DFT results

otherwise hydrogen-covered silicon (110) surface, reaction GeH3* + H* → GeH2* + H2(g) (elimination from an adsorbed fragment; the group's H leaves with the other site's H) at two bonded surface atoms (Si-GeH3 and Si-H), 1.25 nm² cell
functional: rev-vdW-DF2//r²SCAN+rVV10
remark: not checked against measurements; may be too high, as the path was followed without spin
activation energy: 2.10 eV
overall barrier height, largest energy difference between any state and a later, higher one, counting desorption: 2.10 eV

α-cristobalite SiO2(101) with 4.9 single Si-OH groups per nm², reaction O-H* + GaMe3 → O-GaMe2* + CH4 (first ligand exchange), 1.63 nm² cell
functional: ωB97M-V//r²SCAN+rVV10
remark: r2SCAN+rVV10 missed its lab check on barriers
surface reaction barrier from the adsorbed reactant, E_act: 0.89 eV
ΔETS with reactants at infinite separation as reference: 0.11 eV
reverse activation energy from the adsorbed products: 1.73 eV
overall barrier height, largest energy difference between any state and a later, higher one, counting desorption: 0.89 eV